Calculations on a titanium atom occupying a tantalum lattice site (Ti_Ta) in TaB2 (tantalum diboride) [P6/mmm] with DFT-r2SCAN yield a q_Bader(Ti) of 1.49 e, a μ(Ti) of 0 μ_B, a defect relaxation volume of -1.7 Å^3, a d_min(Ti-B) of 2.41 Å and a d_min(Ti-Ta) of 3.09 Å.
Calculations on a Cl atom (bonded to Ti of the surface) of reacted SiMeCl3 (split into CH3Cl2Si (on Ti) and Cl (on Ti)) on clean TiN(100) (coverage 0.86 × 10¹⁴ cm⁻²) with PBEsol ΔSCF on r²SCAN+rVV10 geometries (remark: not checked against measurements; other products may be lower) yield a core-level Cl 2p3/2 binding-energy shift (relative to Cl bonded to Si in gaseous SiMeCl3, after adding the adsorbate-free surface's work function) of -5.33 eV.
Calculations on the reaction N-H* + N-B(NH2)2* → (N)2B(NH2)* + NH3 (condensation; following N-H* + BCl3 → N-BCl2* + HCl and then N-BCl2* + NH3 → N-BCl(NH2)* + HCl and then N-BCl(NH2)* + NH3 → N-B(NH2)2* + HCl; the grafted B is bonded to one NH of the surface) on β-Si3N4(0001) with 6.0 NH2 and 6.0 NH per nm² (1.50 nm² cell) with r²SCAN+rVV10 (remark: the saddle covers only part of the step) yield a TS bond length of the new H-N bond of 1.04 Å, a TS bond length of the new B-N bond of 2.41 Å, a TS bond length of the scissile N-H bond of 2.43 Å and a TS bond length of the scissile B-N bond of 1.53 Å.
With r²SCAN molecular dynamics, we obtain for the recoil ejection of Al from the surface of AlN(10-10), with one F on each top Al and one H on each top N (kick along the outward normal to the Al atom, which has 4 Al-N bonds to the surface and lies 2.45 Å below the highest atom, 0.93 nm² cell at 0 K) (remark: not checked against measurements; it probably comes clear as an ion, and the cost of making it neutral is counted; it probably has to squeeze past another atom; a weaker kick sends it skimming sideways, and might free it in the end; from the kinematics of one elastic head-on hit from behind, so not a sputtering threshold) a minimum incident He ion energy to reach the recoil threshold of 50.6 eV, a minimum incident Ne ion energy to reach the recoil threshold of 23.2 eV, a minimum incident Ar ion energy to reach the recoil threshold of 23.6 eV, a minimum incident Kr ion energy to reach the recoil threshold of 30.9 eV, a minimum incident Xe ion energy to reach the recoil threshold of 40.2 eV and a knock-on threshold (incident electron energy) of 229 keV.